We ran r²SCAN on lead hafnate [#46] and found that its lowest optical phonon at the zone centre (negative if imaginary) is 33.98 cm⁻¹.
When ordered ZnS$_{0.5}$Se$_{0.5}$ [#156] (biaxial ε$_{∥}$ = +1%, (0001) plane) is calculated with GGA-PBEsol, the lowest optical phonon at the zone centre (negative if imaginary) is 61.39 cm⁻¹, the mean lattice thermal conductivity at 300 K is 15.68 W/(m K), the lattice thermal conductivity across the c axis at 300 K is 15.98 W/(m K), the lattice thermal conductivity along the c axis at 300 K is 15.09 W/(m K) and the mean lattice thermal conductivity at 300 K with a single isotope of each element is 16.43 W/(m K).